Calculated properties

a learned potential, at 300 K with vibrations, on a structure that the potential relaxed and DFT didn't predicts that scheelite-type BaWO4 (I41/a) has a vibrationally corrected equilibrium volume at 300 K (machine learning interatomic potential) of 16.69 A^3/atom.

r²SCAN+rVV10 gives C$_{4}$H$_{7}$O$_{4}$N$_{7}$ (P$\bar{1}$) a mass per unit volume of 1.79 g cm⁻³, a ΔE vs. competing phases of 484 meV/atom and a cohesive energy of 4.31 eV atom⁻¹.

r²SCAN+U+rVV10 gives Li2SnV3O8 (Cc) (remark: the magnetic order is undecided) a magnetic moment of 0.36 Bohr magnetons per atom.

r2SCAN gives Mn5Ga2Si (I4/mmm) an E$_{form}$ of -0.21 eV atom⁻¹.

r2SCAN gives La$_{3}$AlS$_{6}$ (Cmc2$_{1}$) an energy to release solid elemental sulfur of 2.29 eV per S atom and a first-stage gravimetric sulfur release capacity of 7.6 %.

r2SCAN predicts that Ba2PaBi3 (Fddd) has a cell volume per atom of 40.2 A^3/atom.

r²SCAN+rVV10 gives a (011) slab of anticotunnite Na$_{2}$S a surface energy per unit area of 0.49 J/m2.

r2SCAN predicts that NbMn$_{2}$B$_{4}$ (Immm) has a shear modulus of 212 GPa and an elastic modulus (E) of 497 GPa.

r2SCAN predicts that Ti$_{4}$WBi$_{2}$ (I4/mcm) has a cell volume per atom of 21.1 A^3/atom.

r2SCAN gives spinel LiTi$_{2}$O$_{4}$ (remark: the magnetic order is undecided) a magnetic moment of 0.08 Bohr magnetons per atom.

the RPA on formation and cohesion (on r²SCAN's orbitals) predicts that Ag2HgSiTe4 (I-42m) has a RPA formation energy of -0.11 eV atom⁻¹ and an E$_{coh}$ (RPA) of 2.52 eV atom⁻¹.

r2SCAN predicts that AgGaTeSe (I2$_{1}$2$_{1}$2$_{1}$) has a calculated minimum direct band gap of 0.79 eV.